Simulation summary

Calculations on orthorhombic MoB<sub>4</sub> (molybdenum tetraboride) (space group No. 71) with DFT-PBE yield an atomic volume of 8.5 Å^3/atom. Calculations on the (010) surface of Pb3Se2Te (space group P21/m) (6.6 Å film) with DFT-r2SCAN yield an E<sub>vac</sub> − E<sub>CBM</sub> of 3.99 eV.